* trigonal SnGe₆Si [P3m1], under 1.5 GPa pressure: PBEsol0 calculated band gap 0.00 eV
* orthorhombic barium nickel oxide BaNiO₂ [Cmcm]: DFT-HSE06 calculated band gap 2.77 eV
* rhombohedral SrBaSe₂O₆ [R3̄]: r2SCAN+D3(BJ)-ATM calculated band gap 4.72 eV
* monoclinic TiZrGe₂Si₂ [C2/m]: PBEsol+DMFT calculated band gap 0.00 eV
* rhombohedral Li₅H₄F [R3̄m]: HISS calculated band gap 5.36 eV
* Pb3SnSSe3 [Cm]: DFT-r2SCAN calculated band gap 0.55 eV
* Zr3GaC [Pm-3m]: DFT-HSE06 calculated band gap 0.00 eV
* tetragonal yttrium copper sulfide YCuS₂ [P4̄2₁m]: MS1 calculated band gap 1.47 eV